With r2SCAN, we obtain for Zn₃Mg₁₄Ba₂ in R3̄m a heat of formation of -0.1 eV/atom.